Computed values

When an O atom (bonded to 2 In and 2 Zn at 1.95 to 2.21 Å) in amorphous InGaZnO4 of low density (5.53 g/cm³) (defect-free, quenched sample 6) is calculated with HSE06 on r2SCAN geometries (remark: such values missed their lab check; a learned potential made the glass), the quadrupole coupling C_Q of ¹⁷O is 1.80 MHz.